Calculated properties

We ran r2SCAN on orthorhombic Sc3Mg2Cu2 (Cmmm) and found that its ρλ product along the least favorable axis is 23.9 ×10⁻¹⁶ Ω m² and its transport spin polarization is -6 %.
We ran r2SCAN on tetragonal Zr2Pd9Cu (P4/mmm) and found that its electric field gradient Vzz at Zr is -0.27 ×10²¹ V/m², its η of the EFG at Zr is 0.00, its absolute value of the nuclear quadrupole coupling constant of zirconium is 1.13 MHz, its highest Zr NQR frequency is 0.339 MHz, its electric field gradient Vzz at Cu is 0.42 ×10²¹ V/m² and its η of the EFG at Cu is 0.00.
When C16H11F3N2O3 (P-1) is calculated with r²SCAN+rVV10, the number of electrons in occupied 2p states per N atom is 2.8, the centre of gravity of the occupied N 2p states with respect to the top of the valence band is -6.06 eV, the number of electrons in occupied 2p states per F atom is 5.2 and the centre of gravity of the occupied F 2p states with respect to the top of the valence band is -6.35 eV.
We ran r²SCAN+rVV10 on monoclinic LaPuNIBr2 (C2/m) and found that its number of electrons in occupied 5d states per La atom is 1.4, its centre of gravity of the occupied La 5d states with respect to the top of the valence band is -3.26 eV, its number of electrons in occupied 4f states per La atom is 0.2, its centre of gravity of the occupied La 4f states with respect to the top of the valence band is -2.47 eV, its number of electrons in occupied 6d states per Pu atom is 1.5 and its centre of gravity of the occupied Pu 6d states with respect to the top of the valence band is -3.57 eV.
We ran r2SCAN on tetragonal Hf5SnSb2 (I4/mcm) and found that its free-carrier plasma energy without interband screening is 2.32 eV, its lowest unscreened intraband plasma energy over electric-field directions is 1.85 eV, its lowest-energy plasmon is 17.86 eV, its αs (opaque sample) is 47 %, its daylight transmittance of a 10 nm film is 30 % and its width of the hyperbolic frequency range is 0.00 eV.
We ran r2SCAN on rhombohedral ScMg2Au2Zn2 (R-3m) and found that its V/N is 18 Å3/atom.
We ran r²SCAN+rVV10 on (NS2)(AsF6) (C2/m) and found that its incompressibility is 20 GPa.
We ran r2SCAN on monoclinic Ni8RuRh2 (C2/m) and found that its ρλ product along the least favorable axis is 11.7 ×10⁻¹⁶ Ω m² and its transport spin polarization is 38 %.